DFT results

[PBEsol + Landauer transport] the bcc Mo(001) / fcc Rh(001) junction, listed from the bottom up, matched at 10:13 surface cells, strained by up to 1.4%, each crystal's close-packed rows turned from the last one's by 15° (remark: the same calculation in r2SCAN missed its lab check; an idealized interface): AR = 1.25 fΩ m², electron reflection coefficient R (mean), bottom Mo side incidence = 58.3 %, average probability that an electron coming from the upper Rh is reflected = 76.7 %, ballistic Landauer conductance per unit area = 0.5400 ×10¹⁵ S/m²
[rev-vdW-DF2] CH2CCHCHCHCHCC adsorbed on Si-terminated PtSi(011) (axes b < a < c): net adsorbate charge (Bader partitioning of the electron density) = -2.01 e, ΔΦ upon adsorption (1 adsorbate per 1.58 nm²) = -0.52 eV, highest adsorbate normal-mode frequency (harmonic approximation) = 3062 cm⁻¹